Computed values

AgCo₃Ti₂ (space group R3̄m, #166); PBE; formation energy from the elements 0.00 eV/atom
Fe₄SrKAs₄ (space group C2/m, #12); SevenNet-l3i5 (machine-learned potential); formation energy from the elements -0.45 eV/atom
LiNbO3 (space group Pm-3m); PBE (remark: doubtful: it includes the strain energy of another functional's geometry); formation energy from the elements -2.38 eV/atom [experiment: LiNbO3 (R3c): formation enthalpy = -1338 kJ/mol, or -2.774 eV/atom]
Ta4CrC5 (space group R-3m); PET-OMat-S (machine-learned potential); formation energy from the elements -0.46 eV/atom